First-principles data

According to SevenNet-0+D3(BJ) (machine-learned potential), SnAs2O7 (space group P63/m) has a ΔH$_f$ of -1.33 eV atom⁻¹.
At the GGA-PBEsol level, Co4Pt5In (space group P4/mmm) shows a ΔH$_f$ of -0.07 eV atom⁻¹.
At the GGA-PBEsol level, Ba2Zn2PSbO (space group Cm) shows a ΔH$_f$ of -1.17 eV atom⁻¹.
At the r²SCAN level, Ag8Li (space group P-3m1) shows a ΔH$_f$ of -0.03 eV atom⁻¹.
At the PET-OMat-S (machine-learned potential) level, TiNb3Co7Cu (space group R3m) shows a ΔH$_f$ of -0.16 eV atom⁻¹.
According to GGA-PBEsol, La2Zn3Si (space group Fmmm) has a ΔH$_f$ of -0.48 eV atom⁻¹.
According to optPBE-vdW, orthorhombic Nb$_2$Ga$_3$ (space group Cmcm, no. 63) (remark: doubtful: it includes the strain energy of another functional's geometry) has a ΔH$_f$ of -0.08 eV atom⁻¹.
According to r²SCAN, orthorhombic La$_2$NiSn (space group Pnma, no. 62) (remark: doubtful: it includes the strain energy of another functional's geometry) has a ΔH$_f$ of -0.67 eV atom⁻¹.
At the GGA-PBEsol level, cubic ordered ZrRhSb$_{0.75}$As$_{0.25}$ (space group P$\bar{4}$3m, no. 215) shows a ΔH$_f$ of -1.01 eV atom⁻¹.
According to PET-OMat-S (machine-learned potential), MgLuNi4 (space group F-43m) has a ΔH$_f$ of -0.43 eV atom⁻¹.
According to HSE, hexagonal BaNi$_2$Ge (space group P6$_3$/mmc, no. 194) has a ΔH$_f$ of -0.38 eV atom⁻¹.
According to vdW-DF3-opt2, GeSi10C5 (space group P3m1) (remark: doubtful: it includes the strain energy of another functional's geometry) has a ΔH$_f$ of 0.59 eV atom⁻¹.
According to GGA-PBEsol, orthorhombic TlPbIBr$_2$ (space group Cmc2$_1$, no. 36) has a ΔH$_f$ of -0.93 eV atom⁻¹.
At the BEEF-vdW level, orthorhombic Cs$_2$MgClI$_3$ (space group Immm, no. 71) shows a ΔH$_f$ of -1.70 eV atom⁻¹.
At the HSE level, hexagonal ordered SrNi$_2$Mg$_{1.5}$Zn$_{1.5}$ (space group P6/mmm, no. 191) (remark: doubtful: it includes the strain energy of another functional's geometry) shows a ΔH$_f$ of -0.11 eV atom⁻¹.
According to r2SCAN+SOC, orthorhombic ZrIrSi (space group Pnma, no. 62) has a ΔH$_f$ of -1.20 eV atom⁻¹.
According to SCAN, trigonal In$_2$Al$_4$As$_5$Sb (space group P3m1, no. 156) (remark: doubtful: it includes the strain energy of another functional's geometry) has a ΔH$_f$ of -0.43 eV atom⁻¹.
According to r2SCAN+rVV10, tetragonal ordered W$_{1.5}$Mo$_{1.5}$Ni (space group P4mm, no. 99) has a ΔH$_f$ of 0.19 eV atom⁻¹.
At the HSE level, tetragonal ordered InAlAs$_{0.5}$P$_{2.5}$ (space group I$\bar{4}$m2, no. 119) (remark: doubtful: it includes the strain energy of another functional's geometry) shows a ΔH$_f$ of -0.27 eV atom⁻¹.
According to PET-OMat-S (machine-learned potential), tetragonal Sr$_6$CTeCl$_6$ (space group P4/mmm, no. 123) has a ΔH$_f$ of -1.83 eV atom⁻¹.
According to r²SCAN, trigonal LiNa$_2$F$_6$ (space group P321, no. 150) (remark: doubtful: a missing or small moment may come from starting with too little spin, or none) has a ΔH$_f$ of -1.72 eV atom⁻¹.
At the MACE-MPA-0 (machine-learned potential) level, ScMnSnN (space group P-6m2) shows a ΔH$_f$ of -0.70 eV atom⁻¹.
According to GGA-PBEsol, rhombohedral MoCsBr6 (space group R-3m) has a ΔH$_f$ of -0.98 eV atom⁻¹.
According to SevenNet-l3i5+D3(BJ) (machine-learned potential), tetragonal CO$_2$ (space group P4$_2$/mnm, no. 136) has a ΔH$_f$ of -1.31 eV atom⁻¹.
According to BEEF-vdW, trigonal CoNi$_2$ (space group P$\bar{3}$m1, no. 164) has a ΔH$_f$ of 0.00 eV atom⁻¹.
At the BLYP level, rhombohedral TaCu (space group R$\bar{3}$m, no. 166) shows a ΔH$_f$ of 0.22 eV atom⁻¹.
At the rev-vdW-DF2 level, Zr4FeIr3 (space group I4/mmm) (remark: doubtful: it includes the strain energy of another functional's geometry) shows a ΔH$_f$ of -0.71 eV atom⁻¹.
According to GGA-PBEsol, orthorhombic Ba$_2$Cu$_3$O$_5$ (space group Cmmm, no. 65) has a ΔH$_f$ of -1.50 eV atom⁻¹.
According to HSE, rhombohedral ordered In$_{0.6}$Ga$_{0.4}$P$_{0.4}$Sb$_{0.6}$ (space group R3m, no. 160) (remark: doubtful: it includes the strain energy of another functional's geometry) has a ΔH$_f$ of -0.19 eV atom⁻¹.
According to GAM, TiRu2Ni (space group I-4m2) has a ΔH$_f$ of -0.17 eV atom⁻¹.
At the MACE-MPA-0 (machine-learned potential) level, tetragonal Hf$_9$Pd$_{11}$ (space group I4/m, no. 87) shows a ΔH$_f$ of -0.70 eV atom⁻¹.
At the vdW-DF-C09 level, hexagonal ScZn$_5$ (space group P6/mmm, no. 191) (remark: doubtful: it includes the strain energy of another functional's geometry) shows a ΔH$_f$ of -0.28 eV atom⁻¹.